First-principles data

formula & symmetry & case & functional & remark & result \\
\hline
MnFe$_5$Ni$_6$ & No. 123 & biaxially strained by -3% in the (001) plane & GGA-PBE & - & average DOS within approximately ±0.4 eV of the Fermi level 0.893 states/eV per atom; near-E$_F$ spin polarization -5.93 %; highest spin moment of any atom 2.521 μB \\
Mg$_3$Ge$_2$O$_7$ & No. 36 & - & GGA-PBEsol & - & V/N 9.6 A^3/atom \\
Pb$_2$ZrTiO$_6$ (PZT 50/50) & No. 25 & - & DFT-LDA & doubtful: it includes the strain energy of another functional's geometry & E$_f$ -2.80 eV atom⁻¹ \\
ordered InP$_{0.6}$As$_{0.4}$ & No. 119 & - & GGA-PBEsol & - & E$_f$ -0.19 eV atom⁻¹ \\